First-principles data

Task: estimate the r2SCAN+rVV10 result for the reaction Ru(EtCp)(NC4H4) → Ru(EtCp)* + NC4H4* (Ru(EtCp)(NC4H4) = (ethylcyclopentadienyl)(pyrrolyl)ruthenium) at a full inhibitor layer of (dimethylamino)trimethylsilane (bound by SiMe3(NMe2) → SiC5H14N* + ½ H2; 1.9 per nm²) on clean Ru(0001) surface (1.57 nm² supercell) (remark: the inhibitors move aside, over an unknown barrier).
Answer: reacting Ru-N distance at the transition state (shorter of two) 2.12 Å, reacting Ru-N distance at the transition state (longer of two) 2.85 Å, reacting Ru-C distance at the transition state (shortest of 4) 3.02 Å, reacting Ru-C distance at the transition state (longest of 4) 4.21 Å and reacting Ru-Ru distance at the transition state 3.03 Å